{"compound": "monoclinic C3H6CdO6", "space_group": "#15", "method": "r²SCAN+rVV10", "electron effective mass m* [m_0]": 2.30}
{"compound": "orthorhombic KGdCO3F2", "space_group": "#70", "method": "r²SCAN", "electron effective mass m* [m_0]": 25.00}
{"compound": "triclinic Bi3AsO7", "space_group": "#2", "method": "r²SCAN", "electron effective mass m* [m_0]": 0.76}
{"compound": "tetragonal UBaTlS4", "space_group": "#107", "method": "r²SCAN+rVV10", "electron effective mass m* [m_0]": 5.10}
{"compound": "rhombohedral In4CdMgS8", "space_group": "#160", "method": "r²SCAN", "electron effective mass m* [m_0]": 0.16}
{"compound": "Ge3N4", "space_group": "P31c", "method": "r²SCAN", "electron effective mass m* [m_0]": 0.27}
{"compound": "C11H10N4O3", "space_group": "P-1", "method": "r²SCAN+rVV10", "electron effective mass m* [m_0]": 7.50}
{"compound": "tetragonal TiAcKO4", "space_group": "#129", "method": "r²SCAN", "electron effective mass m* [m_0]": 0.92}
{"compound": "monoclinic GaAg2NaF8", "space_group": "#12", "method": "r²SCAN", "electron effective mass m* [m_0]": 11.00}
{"compound": "monoclinic FeLi4SbO6", "space_group": "#5", "method": "r²SCAN+U", "electron effective mass m* [m_0]": 28.00}
{"compound": "monoclinic Cs6HCl3F2", "space_group": "#12", "method": "r²SCAN+rVV10", "electron effective mass m* [m_0]": 0.70}
{"compound": "Co2MnTi3(PO4)6", "space_group": "P1", "method": "r²SCAN+U", "electron effective mass m* [m_0]": 34.00}